Simulation summary

HISS gives a Sr–vacancy defect pair (Sr(Hf)–V(O)) in monoclinic hafnia in No. 14 (at the O site with 3 Hf neighbors (average distance 2.08 Å), spin moment 1 μB in the -1 charge state and 0 μB in the -2 charge state) (remark: such values missed their lab check) a Franck-Condon photoionization energy for electron release from charge -2 of 2.03 eV. HSE06 predicts that N on O's site next to interstitial F in alpha-quartz SiO2 in P3221 (net spin 0 μB at charge 0 and 1 μB at charge -1) (remark: a lower electronic state was found; such energies were too low in their lab check) has a Franck-Condon photoionization energy for electron release from charge -1 of 6.94 eV and a vertical emission energy for recombination of a valence band hole with the defect in charge state -1 of 0.88 eV. HISS predicts that a Ge–Ge defect pair (Ge(Si)–Ge(Si)) in beta-silicon nitride (net magnetization 0 μB (q = 0), 1 μB (q = -1)) (remark: one charge is never the lowest (negative U); the pair isn't bound at some charges; such values missed their lab check) has a Franck-Condon photoionization energy for electron release from charge -1 of 2.19 eV and a vertical emission energy for recombination of a valence band hole with the defect in charge state -1 of 4.43 eV. HISS predicts that a vacancy of P in zinc-blende GaP in F-43m (net spin 1 μB at charge -2 and 0 μB at charge -3) (remark: one charge is never the lowest (negative U); the same atoms are lower as another defect; such values missed their lab check) has a Franck-Condon photoionization energy for electron release from charge -3 of 1.31 eV and a vertical emission energy for recombination of a valence band hole with the defect in charge state -3 of 1.24 eV. HISS gives interstitial C (C(i)) in monoclinic zirconium dioxide in No. 14 (net magnetization 1 μB (q = -3), 0 μB (q = -4), metastable geometry for q = -4) (remark: one charge is never the lowest (negative U); the same atoms are lower as another defect; such values missed their lab check) a Franck-Condon photoionization energy for electron release from charge -4 of 2.73 eV. DD-r²SCAN predicts that Ni on La's site in hexagonal La2O3 in P-3m1 (net spin 6 μB at charge +3 and 5 μB at charge +2) (remark: the same atoms are lower as another defect; the spin is unsure; the host also self-traps holes; such values missed their lab check) has a vertical excitation energy from the VBM to the defect level, initial charge state +3 of 2.15 eV. DD-r²SCAN gives Mn on In's site in bixbyite In2O3 in Ia-3 (on the In site with 6 O neighbours at a mean 2.18 Å, net spin 3 μB at charge +1 and 4 μB at charge 0, in a metastable form at charge 0) (remark: such values missed their lab check) a Franck-Condon photoionization energy for electron release from charge 0 of 2.57 eV. r²SCAN predicts that Ta incorporated on the Hf sublattice (Ta(Hf)) in ordered Hf0.5Zr0.5O2 in No. 7 (net magnetization 0 μB (q = -3), 1 μB (q = -4)) (remark: one charge would lose its carrier to a band; such energies were too low in their lab check) has a Franck-Condon photoionization energy for electron release from charge -4 of 0.93 eV.